Formula, Space group, System, Theory, Remark, Result
LiLuRhSb, F-43m, on the lattice of LiScRhSb, r2SCAN, -, mean NN distance 2.774 Å; average distance from the Lu site to its 8 nearest neighbors 2.774 Å
tetragonal MnNa2SiSe4, #81, "(100) in-plane biaxial strain of +1%, no out-of-plane cell relaxation", PBEsol, -, mean NN distance 2.486 Å; minimum distance from Se to its nearest neighbors 2.292 Å; largest Se–ligand distance in the first coordination shell 2.484 Å
triclinic C10H4O2Se4, #2, in the unit cell of C10H4O2S4, HSE06+D3, -, mean NN distance 1.372 Å; d_avg (Se site to first-shell neighbours) 2.178 Å
hexagonal zirconium digermanide, #180, in the unit cell of TiGe2, r2SCAN, -, mean NN distance 2.662 Å; average distance from the Zr site to its 10 nearest neighbors 2.775 Å
Sc3Sb2Te, P-3m1, on the lattice of Y3Sb2Te, r2SCAN, -, mean NN distance 3.052 Å; average distance from the Sc site to its 6 nearest neighbors 3.103 Å
orthorhombic Sn4S3Te, #38, "(100) in-plane biaxial strain of +1.6%, no out-of-plane cell relaxation", r2SCAN, -, mean NN distance 2.787 Å; minimum distance from S to its nearest neighbors 2.715 Å; largest S–ligand distance in the first coordination shell 3.411 Å
cubic Cu4AuTb, #216, in the unit cell of UAuCu4, PBEsol, -, mean NN distance 2.614 Å; average distance from the Tb site to its 16 nearest neighbors 2.944 Å
hexagonal Fe2BaSi, #194, -, PBEsol, doubtful, mean NN distance 2.486 Å; c 11.27 Å